Computed values

TaNb in P4/mmm
functional: RPA@r2SCAN
ΔE vs. Fd-3m order: 10.43 meV per atom

TiW in P4/mmm
functional: MACE-MPA-0 (machine-learned potential)
ΔE vs. Fd-3m order: 121.9 meV per atom